Simulation summary

HfO2/SiO2 on Si(001), model's 2 Si atoms bonded to two Si, one H and one O in the Si in a stack
functional: PBEsol on HSE06 geometries
remark: atoms' shifts narrowly missed their lab check; one small model of the interface; the frozen core made Si's shifts 12% too large in test molecules
⟨ΔE_B⟩ of Si 2p (initial state, zero at the mean line inside the Si): 0.29 eV
initial-state Si 2p XPS shift (minimum, referenced to the average peak position inside the Si): 0.25 eV
max. initial-state Si 2p BE shift (vs. mean BE in the Si interior): 0.34 eV

hafnium oxide (space group Pca2₁), tin interstitial defect (Snᵢ), in the lowest-lying minimum on its diffusion path
functional: HSE06
remark: depends on the cell's size; not checked against measurements
lowest principal value of the elastic dipole tensor for q = +4, E_F = E_VBM (positive = expansive): 28.2 eV
second-largest principal value of the elastic dipole tensor P_ij at q = +4 with the Fermi level at the valence band edge (positive sign for expansion): 37.6 eV
maximum eigenvalue of the elastic dipole tensor P_ij for q = +4 and E_F = E_VBM (positive = expansive): 60.8 eV

N-doped Cu(111)/bilayer graphene coincidence interface, 0.66 nm² per solute atom, 12:13 coincidence of surface unit cells, 16.1° in-plane rotation, strain in graphene of -1.5% and -1.5%
functional: RPBE+D4
remark: the same calculation in r2SCAN missed its lab check; an idealized interface, with no sites tried inside the graphene
W_sep(with solute) − W_sep(clean) per solute atom (Rice-Wang, solute on the graphene fracture surface): 2.95 eV

Si(001) substrate with a Si₃N₄ overlayer, interface number 1
functional: r2SCAN
remark: one small model of the interface; the same calculation in HSE06 missed its lab check
hole barrier from Si into amorphous Si₃N₄ (VBM of Si minus VBM of amorphous Si₃N₄): 1.17 eV
conduction band edge offset between Si and amorphous Si₃N₄ (positive when the Si edge is lower): 1.63 eV

amorphous InGaZnO4 of low density (4.75 g/cm³), O atom (of a hydroxyl; neighbours Ga at 1.92 Å (which has 4 O), In at 2.21 Å (5 O); H at 0.992 Å; 0.99 Å from the defect) at interstitial H (charge -1; as a hydroxyl; nearest metals Ga at 2.5 Å, Zn at 2.7 Å, In at 2.8 Å, In at 3.1 Å and In at 3.1 Å)
functional: LAK ΔSCF on r2SCAN geometries
remark: a learned potential made the glass; metals trap two of the electrons, and in HSE06 such forms are almost never as stable as charge +1; includes a lasting rearrangement of the glass; without the cell's charged background, about 0.2 eV higher per unit of positive charge
ΔE_B(O 1s) with respect to the pristine-film O average: 1.53 eV

clean (111) facet of Cu, benzaldehyde adsorbed, 0.88 nm² surface unit cell
functional: transition-state theory on rev-vdW-DF2//r2SCAN+rVV10
remark: this method missed its lab check on desorption
log10 of the rate coefficient for molecular desorption in s⁻¹ at 150 °C: 12.6

the gas-phase silylation IrCp(CO)2 + SiH4 → Ir(SiH3)(CO)2 + CpH
functional: ωB97X-D3(BJ)
bond length r(Ir–C) (reactant 1, reacting bond): 2.24 angstrom
Mayer bond order of the reacting Ir-C bond in the first reactant: 1.81
Hirshfeld stockholder charge of the first reactant's iridium atom: 0.04 e
internuclear distance of the reacting H–Si bond in the second reactant: 1.48 angstrom
H–Si Mayer bond order in the second reactant (reacting bond): 0.96

Pt2Si (space group I4/mmm), (301) surface, outer planes as cut: Pt/Pt/Si/Pt at depths of 0.0/0.6/1.0/1.3 Å, axes: 4.0 × 4.0 × 6.0 Å
functional: optB88-vdW//rev-vdW-DF2
remark: not checked against measurements
surface energy σ (at mid-range chemical potentials): 1.99 J/m^2